* α-ThSi2-type LaGe2 (I41/amd), As substituting for Ge, 1 in 20: DFT-LDA density of states within about 0.4 eV of the Fermi level 0.412 states/eV per atom
* MgNbCo₂, slab cut parallel to the (110) plane, approximately 9 Å thick, with Ni on the outermost Co sites: GGA-PBEsol density of states within about 0.2 eV of the Fermi level 0.744 states/eV per atom, spin polarisation near the Fermi level 12.72 %, largest spin moment on one atom 0.502 μB
* (010)-oriented Nb₄Ni surface (Fmmm, #69), d_slab = 8.6 Å: vdW-DF-cx work function 3.9 eV
* FrAsH (C2/m), neutral H vacancy, 36-atom cell: HSE calculated gap between filled and empty levels 0.700 eV, net spin moment of the cell 1 μB, largest spin moment on one atom 0.238 μB
* ordered Cd₀.₇₅Zn₀.₂₅Se₀.₅Te₀.₅ (Amm2, #38), neutral antisite Cd on the Te sublattice (Cd_Te), 32 atoms/cell: HSE calculated widest gap near the Fermi level 0.996 eV, calculated gap between filled and empty levels 0.996 eV
* (110)-oriented TiTaWAl surface (P4mm, #99), d_slab = 4.6 Å: MS-PBEl work function 4.8 eV
* CsNa₂P (Pmmn, #59): HSE calculated widest gap near the Fermi level 0.924 eV, calculated gap between filled and empty levels 0.924 eV
* MnRh₄AuGa₂ (P4/mmm, #123), neutral Mn vacancy (V_Mn), 32 atoms/cell: GGA-PBEsol density of states within about 0.4 eV of the Fermi level 0.866 states/eV per atom, spin polarisation near the Fermi level 16.41 %, net spin moment of the cell 7.991 μB, largest spin moment on one atom 2.796 μB
* (100)-oriented SrAgAl₂Si surface (Imm2, #44), d_slab = 4.2 Å: HISS+SOC work function 3.5 eV
* SnF₃ (Fm-3m, #225): HSE lattice constant a 8.739 Å, density 3.497 g/cm³, mean distance to the nearest neighbour 2.028 Å, shortest distance between two atoms 1.975 Å [measured: a = 8.321 Å (γ, ordered ReO3 type, 497 K, neutron powder diffraction)]
* HfWNbC3 (P3m1), N substituting for C (next to 3 Hf and 3 W), 16.7% N: GGA-PBEsol density of states within about 0.4 eV of the Fermi level 0.340 states/eV per atom
* (010)-oriented Ni₃AgSn₃ surface (Cm, #8), d_slab = 8.2 Å: PET-OMat-S (machine-learned potential) surface energy 0.9 J/m2